Simulation summary

compound  symmetry  method  result
NaPbBi  No. 65  r²SCAN+rVV10  signed distance to the hull of all other phases (positive above) 19 meV/atom; D(E_F) 0.38 per eV per atom
RbK2Ba3P3  No. 38  HSE06  calculated smallest valence-to-conduction band separation at the same k-point 1.27 eV